orthorhombic Ag1 Cu6 Ni1 (Pmm2), (010) biaxial strain, ε = +1% by HSE → cell volume per atom 12.7 Å3/atom
monoclinic Al1 Ge1 Li1 O6 Si1 (P2), (010) biaxial strain, ε = +0.5% by LAK → cell volume per atom 13.9 Å3/atom
tetragonal O5 Sc2 Sr2 (P4/mmm) by LDA → cell volume per atom 13.8 Å3/atom
VWZn (P3m1) by rev-vdW-DF2 → cell volume per atom 14.3 Å3/atom
Mg3Y3PtCuAl (P-6) by MACE-MPA-0 (machine-learned potential) → cell volume per atom 22.4 Å3/atom
tetragonal Co2 Cu1 Mo1 (I4/mmm) by TM → cell volume per atom 11.6 Å3/atom
monoclinic Bi3 O9 Ru2 Sc1 (C2/m), pressure: 20 GPa by HSE → cell volume per atom 11.7 Å3/atom
monoclinic Al7 Co1 Cu6 (P2/m) by r²SCAN → cell volume per atom 12.6 Å3/atom
Mn4Fe2AlGa (Pmmm) by GGA-PBEsol → cell volume per atom 11.6 Å3/atom
monoclinic Br2 Cl2 I2 Rb2 Te1 (C2/m), -1.5% axial strain in the [010] direction by HSE → cell volume per atom 39.2 Å3/atom
Na2Li2SrP2 (R-3m) by MACE-MPA-0 (machine-learned potential) → cell volume per atom 21.1 Å3/atom
tetragonal Al2 Fe2 Ir2 Mn1 Ti1 (P-4m2), ordered P-4m2 structure with 67% unlike-atom pairs by GGA-PBEsol → cell volume per atom 12.7 Å3/atom
tetragonal N5 Ti4 W1 (I4/mmm) by r²SCAN → cell volume per atom 9.7 Å3/atom
HfZr2Zn3 (P4/mmm) by r²SCAN → cell volume per atom 18.1 Å3/atom
Ba2PbZr3O9 (C2), +1.2% biaxial strain in the (100) plane by GGA-PBEsol → cell volume per atom 14.8 Å3/atom
tetragonal Ag1 Sn1 (P4mm) by LDA → cell volume per atom 20.8 Å3/atom